formula; system; functional; remark; result
Mo_Ti in C49-TiSi₂(021) (Si termination, site depth 4.5 Å); a < c < b axis convention; RPBE on rescaled rev-vdW-DF2 geometries; "the same calculation in rev-vdW-DF2 missed its lab check on pure metals; the real surface would probably be partly covered by its own adatoms"; substitution energy (Mo taken from solid Mo, Ti returned to solid Ti) 0.94 eV
substitutional La on the W site in amorphous W₃₆Si₁₄N₅₀; averaged over sites; PBEsol on r2SCAN geometries; "not checked against measurements; a learned potential made the glass"; substitution energy (against bulk La and bulk W) -0.94 eV
Ti in place of one Al atom in the top plane of the Al-terminated NiAl(100) surface; -; r2SCAN+rVV10 on rescaled rev-vdW-DF2 geometries; "the same calculation in rev-vdW-DF2 missed its lab check on pure metals; the clean slab may be magnetic"; substitution energy (Ti taken from solid Ti, Al returned to solid Al) 0.36 eV
TiN(100) with Ta in place of one N atom 2.1 Å below the surface; tantalum relaxes away from the ideal site; RPBE on rescaled rev-vdW-DF2 geometries; "the same calculation in rev-vdW-DF2 missed its lab check on pure metals; metastable, as a structure with a displaced host atom lies over 1 eV lower"; "substitution energy (Ta taken from solid Ta, N returned to gaseous NH3 minus 3/2 H2) 10.87 eV; segregation energy (from the like site 4.3 Å deep, negative if this site is favored) 0.42 eV"
S substituting for one Ru atom in the top layer of the Al/Ru-terminated RuAl(110) surface; sulfur relaxes away from the ideal site; r2SCAN+rVV10 on rescaled rev-vdW-DF2 geometries; "the same calculation in rev-vdW-DF2 missed its lab check on pure metals; the slab may have a lower magnetic state; metastable, as the impurity lies lower away from the site"; "substitution energy (S taken from gaseous H2S minus H2, Ru returned to solid Ru) -1.10 eV; segregation energy (from the like site 4.2 Å deep, negative if this site is favored) -2.66 eV"
substitutional Pt on the Ta site in amorphous Ru₃₇Ta₃₇N₂₆; averaged over sites; DFT-r2SCAN; "not checked against measurements; a learned potential made the glass; only 2 sites gave a value"; substitution energy (against bulk Pt and bulk Ta) 1.87 eV
Ga substituting for one N atom in the first atomic plane of the N-terminated (101̄1) surface of TaN in the ε phase; gallium relaxes away from the ideal site; RPBE on rescaled rev-vdW-DF2 geometries; "the same calculation in rev-vdW-DF2 missed its lab check on pure metals; metastable, as the impurity lies lower away from the site"; "substitution energy (Ga taken from gaseous GaH3 minus 3/2 H2, N returned to gaseous NH3 minus 3/2 H2) 0.25 eV; segregation energy (from the like site 4.8 Å deep, negative if this site is favored) -5.13 eV"
substitutional Sb at the Si site 1.6 Å below the Ni/Si-terminated NiSi(010) surface; shortest axis b, longest axis c; r2SCAN+rVV10 on rescaled rev-vdW-DF2 geometries; "the same calculation in rev-vdW-DF2 missed its lab check on pure metals; metastable, as a structure with a displaced host atom lies lower"; "substitution energy (Sb taken from gaseous SbH3 minus 3/2 H2, Si returned to solid Si) 0.15 eV; segregation energy (from the like site 5.0 Å deep, negative if this site is favored) -0.10 eV"
single substitutional Sc impurity in the surface plane of Ru(101̄0); -; BEEF-vdW on rescaled rev-vdW-DF2 geometries; the same calculation in rev-vdW-DF2 missed its lab check on pure metals; "substitution energy (Sc taken from solid Sc, Ru returned to solid Ru) -1.86 eV; segregation energy (from the like site 4.6 Å deep, negative if this site is favored) -1.45 eV"
one Sc atom filling a single Al vacancy 4.3 Å beneath the Al/Rh-terminated (110) facet of RhAl; -; rev-vdW-DF2; this method missed its lab check on pure metals; substitution energy (Sc taken from solid Sc, Al returned to solid Al) 0.09 eV
substitutional Zr at the Si site 4.4 Å below the Co/Si-terminated CoSi(100) surface; -; BEEF-vdW on rescaled rev-vdW-DF2 geometries; "the same calculation in rev-vdW-DF2 missed its lab check on pure metals; the clean slab may be magnetic"; substitution energy (Zr taken from solid Zr, Si returned to solid Si) 1.40 eV
one In atom filling a single Si vacancy 5.0 Å beneath the Si/Ti-terminated (210) facet of TiSi; lattice constants b < c < a; RPBE on rescaled rev-vdW-DF2 geometries; the same calculation in rev-vdW-DF2 missed its lab check on pure metals; substitution energy (In taken from gaseous InH3 minus 3/2 H2, Si returned to solid Si) 0.67 eV